DFT results

Task: estimate the GGA-PBEsol result for B₂AsSb (P4̄m2) (under +3% shear between [100] and [001]).
Answer: min. optical phonon freq. at Γ (imag. as negative) 152.1 cm^-1, average lattice thermal conductivity at 300 K 271.4 W/m-K, lattice contribution to the thermal conductivity normal to the c axis at 300 K 308.6 W/m-K, lattice thermal conductivity in the c direction at 300 K 197.0 W/m-K and Tr(κ_L)/3 at 300 K with zero isotopic mass variance 348.4 W/m-K